Computed values

According to revPBE+D3(BJ), the (001) surface of CaBi2 (Cmcm) (4.5 Å film) (remark: doubtful: it includes the strain energy of another functional's geometry) has a surface energy σ of 0.85 J m-2. According to revPBE+D3(BJ), the RbBSe₃ (010) surface (No. 14) (12.3 Å thick) (remark: doubtful: it includes the strain energy of another functional's geometry) has a surface energy σ of 0.31 J m-2. According to PBEsol, the Ni₂Ga₃ (0001) surface (No. 164) (9.9 Å thick) (remark: doubtful: it includes the strain energy of another functional's geometry) has a surface energy σ of 1.58 J m-2. According to PBE, the ordered SnS₀.₅Te₀.₅ (112̄0) surface (No. 166) (8.5 Å thick) has a surface energy σ of 0.15 J m-2. According to PBE, the W₃Ge₂Si₄ (001) surface (No. 12) (9.0 Å thick) (remark: doubtful: it includes the strain energy of another functional's geometry) has a surface energy σ of 2.60 J m-2. At the rSCAN level, the (100) surface of PdNiGeSi (Pmn21) (5.2 Å film) (remark: doubtful: it includes the strain energy of another functional's geometry) shows a surface energy σ of 1.35 J m-2. According to LDA, the rutile hafnium oxide (001) surface (4.8 Å thick) (remark: doubtful: it includes the strain energy of another functional's geometry) has a surface energy σ of 2.77 J m-2. According to PET-OMat-S (machine-learned potential), the fcc indium (001) surface (21.6 Å thick) has a surface energy σ of 0.30 J m-2. Experimentally, In (I4/mmm) has a mean surface energy of 0.674 J/m² (high temperature, near melting point). At the PBEsol level, the PtCdPb (110) surface (No. 216) (9.2 Å thick) shows a surface energy σ of 0.81 J m-2. According to PBE, the In₂AlSb₃ (100) surface (No. 119) (4.6 Å thick) has a surface energy σ of 0.34 J m-2. According to SCAN, the Al₂GaP₂As (112̄0) surface (No. 156) (5.9 Å thick) (remark: doubtful: it includes the strain energy of another functional's geometry) has a surface energy σ of 1.00 J m-2. According to PET-OMat-S+D3(BJ) (machine-learned potential), the rock salt cadmium sulfide (001) surface (8.1 Å thick) has a surface energy σ of 0.58 J m-2. At the PET-OMat-S (machine-learned potential) level, the fluorite-type cobalt disilicide (110) surface (15.0 Å thick) shows a surface energy σ of 1.63 J m-2. At the LDA level, the ordered In₀.₄Al₀.₆P₀.₄As₀.₆ (112̄0) surface (No. 160) (4.0 Å thick) shows a surface energy σ of 0.68 J m-2. At the revPBE level, the β-molybdenum disilicide (0001) surface (No. 180) (4.4 Å thick) (remark: doubtful: it includes the strain energy of another functional's geometry) shows a surface energy σ of 1.90 J m-2. At the PET-OMat-S+D3(BJ) (machine-learned potential) level, the (100) surface of MgSb2O6 (P42/mnm) (9.5 Å film) shows a surface energy σ of 1.54 J m-2. According to LDA, the (100) surface of MgAlB4 (Immm) (9.1 Å film) (remark: doubtful: it includes the strain energy of another functional's geometry) has a surface energy σ of 2.86 J m-2. According to r2SCAN, the ZrSnS₄ (110) surface (No. 74) (10.2 Å thick) (remark: doubtful: it includes the strain energy of another functional's geometry) has a surface energy σ of 0.39 J m-2. At the r2SCAN level, the PbMgSe₂ (112̄0) surface (No. 166) (4.1 Å thick) shows a surface energy σ of 0.25 J m-2. According to PBE, the (101) surface of BaMn2P2 (I4/mmm) (3.6 Å film) (remark: doubtful: it includes the strain energy of another functional's geometry) has a surface energy σ of 1.05 J m-2. At the LDA (VWN) level, the titanium monosilicide (010) surface (No. 65) (6.2 Å thick) (remark: doubtful: it includes the strain energy of another functional's geometry) shows a surface energy σ of 1.46 J m-2. According to r2SCAN, the rock salt lead selenide (001) surface (9.3 Å thick) (remark: doubtful: it includes the strain energy of another functional's geometry) has a surface energy σ of 0.28 J m-2. According to PBE, the (100) surface of IrNiSi2 (Pmn21) (3.5 Å film) has a surface energy σ of 1.79 J m-2. At the PBE level, the Ru₃Rh₄ (100) surface (No. 12) (4.5 Å thick) shows a surface energy σ of 2.56 J m-2. At the LDA level, the ordered PbS₀.₅Se₀.₅ (112̄0) surface (No. 166) (4.2 Å thick) (remark: doubtful: it includes the strain energy of another functional's geometry) shows a surface energy σ of 0.36 J m-2. At the PBEsol level, the (100) surface of La2Sb (I4/mmm) (9.1 Å film) shows a surface energy σ of 0.91 J m-2. At the SevenNet-l3i5 (machine-learned potential) level, the RuNiAl₃ (100) surface (No. 107) (7.6 Å thick) shows a surface energy σ of 2.07 J m-2. At the r2SCAN level, the (110) surface of ThPdSn (F-43m) (7.1 Å film) shows a surface energy σ of 1.43 J m-2. At the r2SCAN level, the (111) surface of NiAg3 (Pm-3m) (9.0 Å film) (remark: doubtful: it includes the strain energy of another functional's geometry) shows a surface energy σ of 1.06 J m-2. At the PBEsol level, the CsLiS (112̄0) surface (No. 194) (8.5 Å thick) shows a surface energy σ of 0.34 J m-2. According to r2SCAN, the HfZrVN₃ (112̄0) surface (No. 156) (6.3 Å thick) (remark: doubtful: it includes the strain energy of another functional's geometry) has a surface energy σ of 2.59 J m-2. At the PBEsol level, the hafnium silicate (010) surface (No. 65) (13.0 Å thick) shows a surface energy σ of 1.32 J m-2.